Compound, Symmetry, Case, Method, Result, observed
Mg5Al3 intermetallic, "Amm2, #38", -, DFT-PBE, a-axis lattice constant 5.019 Å; unit cell dimension b 6.100 Å; lattice parameter c 10.53 Å, -
calcium zinc oxide (CaZn3O4), "R3m, #160", -, DFT-r2SCAN, a-axis lattice constant 3.324 Å; lattice parameter c 32.77 Å, -
In4Sb3P, "P-43m, #215", "Zn incorporated on the In sublattice, 6.25% Zn", DFT-PBE, a-axis lattice constant 6.434 Å; average distance from the dopant site to its 4 nearest neighbors 2.626 Å; relative change in volume per atom -1.734 %, -
W3MoO12, P4, "Ta substituting for W (site 3 of 3), 1 in 6", DFT-PBE, a-axis lattice constant 5.376 Å; lattice parameter c 8.035 Å; average distance from the dopant site to its 5 nearest neighbors 1.939 Å; relative change in volume per atom 2.355 %, -
strontium zirconium trioxide, "Pnma, #62", -, DFT-PBE, a-axis lattice constant 5.882 Å; unit cell dimension b 8.264 Å; lattice parameter c 5.830 Å; theoretical density 5.317 g cm⁻³; average nearest-neighbour interatomic distance 2.199 Å; mean separation ⟨d⟩ between strontium and its 8 closest neighbors 2.731 Å, "a = 4.101 Å (perovskite, on the paper's own axes), density 5.48 g/cm³"
rubidium copper sulfide (RbCu4S3), "P4/mmm, #123", "La incorporated on the Rb sublattice, 1 in 4", DFT-PBE, a-axis lattice constant 3.892 Å; lattice parameter c 9.238 Å; average distance from the dopant site to its 20 nearest neighbors 3.559 Å; relative change in volume per atom -5.561 %, -
InGaSeTe, "P-6m2, #187", "Hg incorporated on the In sublattice, 1 in 8", PBE+D3(BJ), a-axis lattice constant 4.014 Å; lattice parameter c 16.61 Å; average distance from the dopant site to its 4 nearest neighbors 2.829 Å; relative change in volume per atom -1.265 %, -
YCo4B, P6/mmm, "La substituting for Y (20-fold site), 1 in 6", DFT-PBEsol, a-axis lattice constant 4.942 Å; lattice parameter c 6.756 Å; average distance from the dopant site to its 20 nearest neighbors 3.109 Å; relative change in volume per atom 0.791 %, -
dinickel boride, "I4/mcm, #140", -, DFT-PBE, a-axis lattice constant 4.971 Å; lattice parameter c 4.262 Å; theoretical density 8.084 g cm⁻³; average nearest-neighbour interatomic distance 2.131 Å; shortest nearest-neighbor distance 2.131 Å, "a = 4.99, c = 4.245 Å (CuAl2 type (C16), X-ray diffraction), density 7.9 g/cm³ (CuAl2 type)"
aluminium nitride, "F-43m, #216", "Cd incorporated on the Al sublattice, 1 in 27", DFT-PBE, a-axis lattice constant 4.428 Å; average distance from the dopant site to its 4 nearest neighbors 2.164 Å; relative change in volume per atom 1.699 %, -
WSBr, F-43m, "Nb substituting for W, 1 in 8", DFT-PBE, a-axis lattice constant 10.10 Å; average distance from the dopant site to its 3 nearest neighbors 2.403 Å; relative change in volume per atom 1.189 %, -
In3Ga3Se5Te, Cm, -, r2SCAN+D3(BJ), a-axis lattice constant 20.22 Å; unit cell dimension b 3.936 Å; lattice parameter c 9.500 Å; theoretical density 5.315 g cm⁻³; average nearest-neighbour interatomic distance 2.522 Å; conventional-cell β 117.2 degrees, -